Simulation summary

compound & case & theory & remark & QCC C_Q for Zn-67 [MHz] \\
\hline
underdense amorphous InGaZnO₄ of density 4.75 g/cm³ & Zn atom (bonded to 3 O; 3.90 Å from the defect) at an O vacancy holding one H (charge -1; as H on metal; the missing O was bonded to 2 In and 1 Ga; nearest metals Ga at 1.8 Å, In at 2.2 Å, Zn at 2.7 Å, Ga at 3.0 Å and In at 3.2 Å) & HSE06 on r²SCAN geometries & such values missed their lab check; a learned potential made the glass; it may ionize in a larger cell; metals trap two of the electrons, and in HSE06 such forms are almost never as stable as charge +1 & 50.1 \\